Calculated properties

At the HSE06 on r²SCAN geometries level, an In atom (bonded to 6 O; 2.03 Å from the defect) at an O vacancy (charge +2; the missing O was bonded to 3 In and 1 Ga; nearest metals In at 2.0 Å, Ga at 2.2 Å, In at 2.4 Å, In at 2.8 Å and Zn at 3.5 Å) in low-density amorphous InGaZnO₄ (4.75 g/cm³) (remark: such values missed their lab check, which had only other elements; a learned potential made the glass) shows a quadrupole coupling constant C_Q of ¹¹⁵In of 336 MHz.